Calculated properties

We ran GGA-PBEsol on a neutral Ar interstitial in Ge in Ia-3 (32-atom cell, from the pure elements) and found that its formation energy is 3.20 eV. When Mg substituting for In in YInN2 in P4/mmm (1 in 8) is calculated with GGA-PBE, the substitution energy is -0.99 eV.